greenockite (CdS), Au_Cd | HSE | distance from the Au atom to its nearest neighbour, S (charge +2) 2.31 Å | displacement of the Au atom from the lattice site (charge +2) 1.15 Å | distance from the Au atom to its nearest neighbour, S (charge 0) 2.36 Å | displacement of the Au atom from the lattice site (charge 0) 0.47 Å | distance from the Au atom to its nearest neighbour, S (charge -1) 2.33 Å | displacement of the Au atom from the lattice site (charge -1) 1.02 Å